{"formula": "reaction CHCHC(O)CHCC* + O* → CCHC(O)CHCC* + OH* on the Rh(211) surface", "xc": "r²SCAN+rVV10//rev-vdW-DF2", "remark": "the same calculation in rev-vdW-DF2 missed its lab check; the slab's lower magnetic state isn't used", "activation energy relative to the separately adsorbed reactants [eV]": 1.34}
{"formula": "the reaction CH3N(CH2)NH2* + O* → CH3N(CH)NH2* + OH* on Ru(0001)", "xc": "RPBE//rev-vdW-DF2", "activation energy relative to the separately adsorbed reactants [eV]": 1.62}
{"formula": "reaction MoBr4* + SiCl3* → MoBr3* + SiBrCl3* on Mo/Si-terminated tetragonal MoSi2(110)", "xc": "RPBE//rev-vdW-DF2", "remark": "close to its periodic image, so may depend on the cell's size; a much lower path may exist", "activation energy relative to the separately adsorbed reactants [eV]": 1.29}
{"formula": "NH2* + O* -> NH* + OH* step on the Si-terminated tetragonal WSi2(112) slab", "xc": "optB88-vdW//rev-vdW-DF2", "remark": "the same calculation in rev-vdW-DF2 missed its lab check; the surface itself rearranges", "activation energy relative to the separately adsorbed reactants [eV]": 1.21}
{"formula": "the reaction Al(CH3)2Cl2* + Ti(CH3)Cl2* → Ti(CH3)2Cl2* + Al(CH3)Cl2* on Al-terminated Al3Ti(110)", "xc": "RPBE//rev-vdW-DF2", "remark": "close to its periodic image, so may depend on the cell's size; only an estimate, as no saddle converged", "activation energy relative to the separately adsorbed reactants [eV]": 1.10}
{"formula": "reaction ZrCl2* + H* → ZrCl* + HCl* on Si-terminated ZrSi2(021) (axes c < a < b)", "xc": "rev-vdW-DF2", "remark": "this method missed its lab check; the top lies below the separated reactants or products", "activation energy relative to the separately adsorbed reactants [eV]": 2.05}
{"formula": "reaction RuCl4* + AlCl2* → AlCl3* + RuCl3* on the Al-terminated RuAl(100) surface", "xc": "optB88-vdW//rev-vdW-DF2", "remark": "the same calculation in rev-vdW-DF2 missed its lab check; the saddle is only one stage's, and another may be higher; DFT didn't follow the whole path", "activation energy relative to the separately adsorbed reactants [eV]": 0.22}
{"formula": "reaction Ti(CH3CH(CH2)CH3)F3* + H* → TiF3* + CH3CH(CH3)CH3* on Al-terminated γ-TiAl(110)", "xc": "rev-vdW-DF2", "remark": "this method missed its lab check; a much lower path may exist", "activation energy relative to the separately adsorbed reactants [eV]": 1.24}
{"formula": "reaction of adsorbed HfCl4 with adsorbed H to form adsorbed HfCl3 and HCl on the Si-terminated (210) surface of HfSi (lattice constants b < c < a)", "xc": "rev-vdW-DF2", "remark": "this method missed its lab check; a reactant or product has no intact minimum", "activation energy relative to the separately adsorbed reactants [eV]": 2.08}
{"formula": "AlH(CH3)2 + ScI3 → AlH(CH3)2I + ScI2 reaction with all species adsorbed on Al/Sc-terminated Al3Sc(111)", "xc": "optB88-vdW//rev-vdW-DF2", "remark": "the same calculation in rev-vdW-DF2 missed its lab check; the saddle is only one stage's, and another may be higher; DFT didn't follow the whole path; the top lies below the separated reactants or products", "activation energy relative to the separately adsorbed reactants [eV]": 0.72}
{"formula": "the reaction CHCCHCHCC* + O* → CCCHCHCC* + OH* on Mo(110)", "xc": "RPBE//rev-vdW-DF2", "activation energy relative to the separately adsorbed reactants [eV]": 1.92}
{"formula": "reaction CCHCHO* + O* → CCHCO* + OH* on the Cu(111) surface", "xc": "rev-vdW-DF2", "remark": "this method missed its lab check", "activation energy relative to the separately adsorbed reactants [eV]": 1.18}
{"formula": "the reaction (EtCp)* + O* → cyclo[C(CHCH3)CHCHCHCH]* + OH* on Co(0001)", "xc": "optB88-vdW//rev-vdW-DF2", "remark": "the same calculation in rev-vdW-DF2 missed its lab check", "activation energy relative to the separately adsorbed reactants [eV]": 1.22}
{"formula": "reaction H2O* + I* → HI* + OH* on the W(110) surface", "xc": "RPBE//rev-vdW-DF2", "activation energy relative to the separately adsorbed reactants [eV]": 1.37}
{"formula": "the reaction NH3* + F* → NH2* + HF* on Ir(111) precovered with 13.6 F per nm²", "case": "1.03 nm² cell", "xc": "rev-vdW-DF2", "remark": "this method missed its lab check on clean surfaces' barriers; only an estimate, as no saddle converged", "activation energy relative to the separately adsorbed reactants [eV]": 1.23, "transition-state energy relative to that on the clean surface, both referenced to the gas phase [eV]": -1.30}
{"formula": "Mo(NH)I2* + H* → Mo(NH)I* + HI* on the Mo/N-terminated β-Mo2N(001) surface", "xc": "r²SCAN+rVV10//rev-vdW-DF2", "remark": "the same calculation in rev-vdW-DF2 missed its lab check; the program warned about an electronic state; only an estimate, as no saddle converged", "activation energy relative to the separately adsorbed reactants [eV]": 2.29}
{"formula": "reaction CH3C(CH3)N* + O* → CH3C(CH2)N* + OH* on the Ni(111) surface", "xc": "r²SCAN+rVV10//rev-vdW-DF2", "remark": "the same calculation in rev-vdW-DF2 missed its lab check", "activation energy relative to the separately adsorbed reactants [eV]": 0.97}
{"formula": "H2O* + O* → 2 OH* on the Pt(111) surface", "xc": "r²SCAN+rVV10//rev-vdW-DF2", "remark": "the same calculation in rev-vdW-DF2 missed its lab check; the top lies below the separated reactants or products", "activation energy relative to the separately adsorbed reactants [eV]": 0.36}
{"formula": "SiCH3* + H* → CH4* + Si* on an Co/Si-terminated CoSi(100) slab", "xc": "RPBE//rev-vdW-DF2", "activation energy relative to the separately adsorbed reactants [eV]": 1.68}
{"formula": "Al(CH3)2Cl2 + Rh(PF3)2 → Rh(CH3)(PF3)2 + Al(CH3)Cl2 reaction with all species adsorbed on Al/Rh-terminated RhAl(110)", "xc": "rev-vdW-DF2", "remark": "this method missed its lab check", "activation energy relative to the separately adsorbed reactants [eV]": 1.48}
{"formula": "Al(C2H5)3F + IrF5 → Al(C2H5)2F + Ir(C2H5)F5 reaction with all species adsorbed on Al/Ir-terminated IrAl(110)", "xc": "r²SCAN+rVV10//rev-vdW-DF2", "remark": "the same calculation in rev-vdW-DF2 missed its lab check; a bond is so stretched that an adsorbate may be little more than its pieces; a lower path, on which other bonds change too, may exist; a lower minimum lies just before the saddle; only an estimate, as no saddle converged; further bonds break past the saddle", "activation energy relative to the separately adsorbed reactants [eV]": 2.23}
{"formula": "the reaction TiBr4* + SiI3* → TiBr3* + SiBrI3* on Si-terminated C54-TiSi2(111)", "xc": "optB88-vdW//rev-vdW-DF2", "remark": "the same calculation in rev-vdW-DF2 missed its lab check; further bonds break past the saddle; the top lies below the separated reactants or products", "activation energy relative to the separately adsorbed reactants [eV]": 0.67}
{"formula": "step in which adsorbed NH3 and adsorbed Cl react to give adsorbed NH2 and adsorbed HCl on Co/Si-terminated CoSi2(110)", "xc": "r²SCAN+rVV10//rev-vdW-DF2", "remark": "the same calculation in rev-vdW-DF2 missed its lab check", "activation energy relative to the separately adsorbed reactants [eV]": 1.34}
{"formula": "reaction between surface-bound SiN(CH3)2 and H that leaves HN(CH3)2 and Si adsorbed on a δ-Ni2Si(100) surface terminated by nickel (Miller indices for b < a < c)", "xc": "optB88-vdW//rev-vdW-DF2", "remark": "the same calculation in rev-vdW-DF2 missed its lab check", "activation energy relative to the separately adsorbed reactants [eV]": 1.62}